Computed values

| Compound | Symmetry | Case | Functional | ⁶⁹Ga nuclear quadrupole coupling eQV_zz/h [MHz] | Spin density integrated over the atom's Voronoi cell [electrons] |
|---|---|---|---|---|---|
| wurtzite GaN | P63mc | Ge on Ga's site next to a vacancy of Ga, charge -1, spin 1/2, about Cs symmetry, nucleus: Ga with 4 N at 1.95 to 1.96 Å, 2.94 Å from the atom with the most spin | r2SCAN on HSE06 geometries | 4.38 | -0.003 |